HCHO* → HCO* + H* on Rh(111) with 2.5 nm⁻² of preadsorbed N,N'-dimethylacetamidinate, 1.57 nm² cell, Me-amd: N,N'-dimethylacetamidinate by r²SCAN+rVV10//rev-vdW-DF2 (remark: the same calculation in rev-vdW-DF2 missed its lab check on clean surfaces' barriers; any barrier to entering the layer is left out; the slab's lower magnetic state isn't used) => energy of the transition state relative to the gas-phase reactant -1.40 eV
dissociation of adsorbed CH3CH2OH into adsorbed CH3CH2O and H on CH3-precovered Ru(0001) (5.9 CH3 per nm²), 1.02 nm² surface supercell by optB88-vdW//rev-vdW-DF2 (remark: the same calculation in rev-vdW-DF2 missed its lab check on clean surfaces' barriers; any barrier to entering the layer is left out) => energy of the transition state relative to the gas-phase reactant -0.04 eV
the reaction MoBr4* → MoBr3* + Br* on Mo(110) precovered with 3.6 C2H5 per nm², 1.12 nm² cell by RPBE//rev-vdW-DF2 (remark: the saddle has no imaginary mode on a rigid slab; an earlier saddle may be higher; further bonds break past the saddle) => energy of the transition state relative to the gas-phase reactant -1.92 eV
dissociation of adsorbed CH3CH(CH3)OH into adsorbed CH3C(CH3)OH and H on CO-precovered Ir(111) (7.8 CO per nm²), 1.03 nm² surface supercell by rev-vdW-DF2 (remark: this method missed its lab check on clean surfaces' barriers; the barrier may be too high, as the path starts above the reactants' lowest state; the layer rearranges into a higher form than its reference, and a lower one may exist; the barrier may be too low, as DFT didn't follow the whole path; any barrier to entering the layer is left out) => energy of the transition state relative to the gas-phase reactant 0.18 eV
reaction Co(iPr-amd)2* → Co(CH3CH(CH3)NC(CH3)NC(CH3)CH3)(iPr-amd)* + H* on Co/Si-terminated CoSi(100) precovered with 1.9 N(CH3)2 per nm², 1.56 nm² cell, iPr-amd: N,N'-diisopropylacetamidinate by optB88-vdW//rev-vdW-DF2 (remark: the same calculation in rev-vdW-DF2 missed its lab check on clean surfaces' barriers; the barrier may be far too high, as the path may not begin at the reactant's lowest pose) => energy of the transition state relative to the gas-phase reactant -0.95 eV, energy of the transition state less that on the clean surface, both relative to the gas 2.65 eV
reaction SiH3CH3* → CH3* + SiH3* on Si-terminated tetragonal WSi2(112) precovered with 18.5 W per nm², 1.24 nm² surface supercell by RPBE//rev-vdW-DF2 (remark: the layer is metastable; only an estimate, as no saddle converged; further bonds break past the saddle) => energy of the transition state relative to the gas-phase reactant -2.11 eV
the reaction Ni(iPr-amd)2* → Ni(CH3CH(CH3)NC(CH3)NC(CH3)CH3)(iPr-amd)* + H* on Al/Ni-terminated NiAl(110) precovered with 8.5 H per nm², 1.64 nm² cell, iPr-amd: N,N'-diisopropylacetamidinate by r²SCAN+rVV10//rev-vdW-DF2 (remark: the same calculation in rev-vdW-DF2 missed its lab check on clean surfaces' barriers; the barrier may be far too high, as the path may not begin at the reactant's lowest pose; the surface itself rearranges; any barrier to entering the layer is left out) => energy of the transition state relative to the gas-phase reactant -0.56 eV
Co(CH2CHCH2)(CO)3(a) → Co(CH2CHCH)(CO)3(a) + H(a) on Si-terminated CoSi2(111) predosed to a coverage of 6.1 Co atoms/nm², 1.49 nm² surface supercell by r²SCAN+rVV10//rev-vdW-DF2 (remark: the same calculation in rev-vdW-DF2 missed its lab check on clean surfaces' barriers; may include the slab's own magnetism; further bonds break past the saddle) => energy of the transition state relative to the gas-phase reactant -1.47 eV
dissociation of adsorbed Si2Cl6 into 2 SiCl3* on Si-terminated NbSi2(10-12) precovered with 3.3 N(CH3)2 nm⁻², 1.53 nm² surface supercell by rev-vdW-DF2 (remark: this method missed its lab check on clean surfaces' barriers; the surface itself rearranges; the layer rearranges into a higher form than its reference, and a lower one may exist; the search may have missed a lower arrangement of the layer; a lower path, on which other bonds change too, may exist; only an estimate, as no saddle converged) => energy of the transition state relative to the gas-phase reactant 1.30 eV
the reaction Ni(acac)2* → Ni(acac)* + acac* on Ni/Si-terminated NiSi(111) precovered with 2.6 H per nm², 1.54 nm² cell, acac: acetylacetonate by RPBE//rev-vdW-DF2 (remark: the layer rearranges into a higher form than its reference, and a lower one may exist; the path may rise further; only an estimate, as no saddle converged; DFT didn't follow the whole path) => energy of the transition state relative to the gas-phase reactant 0.92 eV
reaction Ti(N(CH3)2)3(Cp)* → Ti(N(CH3)2)2(Cp)* + N(CH3)2* on Si-terminated C54-TiSi2(111) precovered with 8.8 Cl per nm², 1.82 nm² surface supercell by rev-vdW-DF2 (remark: this method missed its lab check on clean surfaces' barriers; the surface itself rearranges; counts from the reactant's rearranged layer; the top may be too high, as its layer is in a higher form than the reactant's; may include a further rebuilding of the surface; any barrier to entering the layer is left out) => energy of the transition state relative to the gas-phase reactant 0.15 eV
the reaction SiH3Cl* → SiH2Cl* + H* on Si-terminated MnP-type RhSi(011) (axes b < a < c) precovered with 4.4 PF3 per nm², 1.58 nm² cell by RPBE//rev-vdW-DF2 (remark: any barrier to entering the layer is left out) => energy of the transition state relative to the gas-phase reactant 1.03 eV